Computed values

| crystal | space group | system | theory | density of states within about 0.4 eV of the Fermi level [states/eV per atom] |
|---|---|---|---|---|
| MnFeNi | P3m1, trigonal | chromium at the iron position (Cr_{Fe}), with 25% chromium | PBE | 1.390 |